Within rev-vdW-DF2, Ru(CO)2/Ru(10-15) is found to have a sum of net atomic Bader charges over the adsorbate of -0.63 e, an adsorbate-induced work function change, one adsorbate per 1.35 nm² of 0.49 eV and a highest harmonic vibrational frequency of the adsorbate of 1771 cm^-1. Ni(tmeda)Cl2 adsorbed on Al/Ni-terminated NiAl(110) precovered with 6.1 Cl per nm² (1.64 nm² cell, tmeda: tetramethylethylenediamine) was studied in rev-vdW-DF2 (remark: the search may have missed a lower arrangement of the layer), where its sum of net atomic Bader charges over the adsorbate equals -0.40 e, its work-function difference between the surface with and without the adsorbate equals -1.64 eV and its highest harmonic vibrational frequency of the adsorbate equals 3075 cm^-1. Within r2SCAN+rVV10, CH2F2 adsorbed on hydroxylated monoclinic ZrO2(-111), with 4.5 bridging OH per nm² (coverage 0.75 per nm², intact) is found to have an adsorbate charge state from Bader charge analysis (net charge, electron gain negative) of -0.02 e and a vacuum level shift ΔE_vac due to adsorption of -0.39 eV. Within r2SCAN+rVV10, Hf(NEt2)4 adsorbed on TiN(111), with a full layer of O in the places of the next N (coverage 0.68 per nm², intact) (remark: an idealized termination; a bond of the surface opens) is found to have an adsorbate charge state from Bader charge analysis (net charge, electron gain negative) of 0.31 e and a ΔΦ_ads of -2.04 eV. Within r2SCAN+rVV10, SiH2(NHtBu)2 adsorbed on fluorinated monoclinic HfO2(-111), with 18.3 F per nm² (coverage 0.76 per nm², intact) (remark: the surface is metastable, as it has a lower form; a bond of the surface opens) is found to have an adsorbate charge state from Bader charge analysis (net charge, electron gain negative) of 0.19 e and a vacuum level shift ΔE_vac due to adsorption of -0.70 eV. SiCl4 adsorbed on fluorinated rutile GeO2(110), with 5.6 terminal F and 5.6 bridging F per nm² (coverage 0.93 per nm², intact) was studied in r2SCAN+rVV10, where its adsorbate charge state from Bader charge analysis (net charge, electron gain negative) equals 0.03 e and its vacuum level shift ΔE_vac due to adsorption equals -0.09 eV. SiI adsorbed on Si-terminated TaSi2(10-12) was studied in rev-vdW-DF2, where its sum of net atomic Bader charges over the adsorbate equals -0.33 e, its adsorbate-induced work function change, one adsorbate per 1.53 nm² equals 0.05 eV and its highest harmonic vibrational frequency of the adsorbate equals 394 cm^-1. Within r2SCAN+rVV10, GaEt3 adsorbed on dried amorphous SiO2, with strained, exposed Si and 1.4 free OH per nm² (coverage 0.69 per nm², intact) (remark: one small patch, and a learned potential made the glass; the surface is metastable, as it has a lower form; at best metastable, as a reacted form is lower in r2SCAN+rVV10) is found to have an adsorbate charge state from Bader charge analysis (net charge, electron gain negative) of 0.01 e and a vacuum level shift ΔE_vac due to adsorption of 0.05 eV. Within r2SCAN+rVV10, atomic Cl adsorbed on bare bixbyite Y2O3(111) (coverage 0.52 per nm²) (remark: the gap nearly closes, so it's sensitive to the cell and method) is found to have an adsorbate charge state from Bader charge analysis (net charge, electron gain negative) of -0.82 e, a vacuum level shift ΔE_vac due to adsorption of 0.22 eV and an absolute Hirshfeld spin moment of the adsorbate of 0.00 μ_B. Within rev-vdW-DF2, CuO(iPr-amd) adsorbed on Cu(111) (iPr-amd: N,N'-diisopropylacetamidinate) is found to have a sum of net atomic Bader charges over the adsorbate of -0.88 e, an adsorbate-induced work function change, one adsorbate per 1.41 nm² of -0.99 eV and a highest harmonic vibrational frequency of the adsorbate of 3076 cm^-1. Within r2SCAN+rVV10, Ta(OEt)5 adsorbed on hydroxylated α-Al2O3(0001), with 15.3 bridging OH per nm² (coverage 0.73 per nm², intact) is found to have an adsorbate charge state from Bader charge analysis (net charge, electron gain negative) of -0.04 e and a vacuum level shift ΔE_vac due to adsorption of -0.12 eV. Within r2SCAN+rVV10, adsorbed HBr on β-Si3N4(0001) terminated with 6.0 F plus 6.0 NH per nm² (coverage 0.67 per nm², intact) is found to have an adsorbate charge state from Bader charge analysis (net charge, electron gain negative) of 0.03 e and a vacuum level shift ΔE_vac due to adsorption of -0.11 eV. Nb(CO) adsorbate on NbSi2(10-12), Si-terminated was studied in rev-vdW-DF2 (remark: the surface itself rearranges), where its sum of net atomic Bader charges over the adsorbate equals -0.75 e, its adsorbate-induced work function change, one adsorbate per 1.53 nm² equals -0.05 eV and its highest harmonic vibrational frequency of the adsorbate equals 1037 cm^-1. atomic F adsorbed on bare RuO2(110) (coverage 0.85 per nm²) was studied in r2SCAN+rVV10 (remark: the slab's magnetism is unchecked; the slab's magnetism is probably much exaggerated), where its adsorbate charge state from Bader charge analysis (net charge, electron gain negative) equals -0.58 e, its ΔΦ_ads equals 0.51 eV and its absolute Hirshfeld spin moment of the adsorbate equals 0.14 μ_B. the cyclic adsorbate cyclo[CH2CH2CH2CH2CH2CH] on a Pt(111) slab was studied in rev-vdW-DF2, where its sum of net atomic Bader charges over the adsorbate equals 0.15 e, its adsorbate-induced work function change, one adsorbate per 1.29 nm² equals -0.82 eV and its highest harmonic vibrational frequency of the adsorbate equals 2971 cm^-1. CO adsorbed on Mo(110) precovered with 11.4 O per nm² (1.75 nm² cell) was studied in rev-vdW-DF2 (remark: the layer rearranges into a higher form than its reference, and a lower one may exist; the layer has a lower arrangement that the search missed), where its sum of net atomic Bader charges over the adsorbate equals -1.20 e, its work-function difference between the surface with and without the adsorbate equals 0.17 eV and its highest harmonic vibrational frequency of the adsorbate equals 1186 cm^-1.